Simulation summary

Calculations on the [Zn(NH3)3(OH)]⁺ cation in water (singlet with a tetrahedral ligand arrangement) with B3LYP-D4/C-PCM with no outer waters yield a highest vibrational wavenumber in the harmonic approximation of 3818 1/cm.
With r2SCAN+rVV10 on rev-vdW-DF2 geometries, we obtain for an ordered monolayer of the carboxylic acid C9H18O2 (R-COOH → RCOO* + ½ H2, R = octyl) on clean ruthenium (0001) surface (1-molecule cell, 3.97 molecules/nm²) (remark: not checked against measurements) an average reaction energy per adsorbate (uncoated surface and gas as reference, negative = favourable) of -2.07 eV and a work function of the bare surface of 5.17 eV.
Calculations on aqueous [Al(C3H2O4)(OH)(H2O)3] (octahedral, singlet, ligand bound by 2 carboxyl O; ligand, in any protonation state: malonate) with B3LYP-D4/C-PCM with no outer waters yield an Al–O(carboxy) bond length, shortest of 1.862 Å, a length of the longest aluminum–carboxyl oxygen bond of 1.867 Å, an Al–OH distance of 1.782 Å, a shortest Al–O(water) distance of 1.987 Å and an Al–H2O bond length (max) of 2.000 Å.
Calculations on gaseous RuEt⁻ (anion of: ethylruthenium) with ωB97M-V//ωB97X-D3(BJ) (remark: spin-contaminated) yield a 2S+1 (ground state) of 3.